{"formula": "Sr2Ag2C12Se3", "sg": "P1", "xc": "r2SCAN+rVV10", "density [g/cm³]": 4.52, "energy above competing phases [meV/atom]": 45, "cohesive energy [eV/atom]": 6.31, "states at Fermi level [per eV per atom]": 0.02}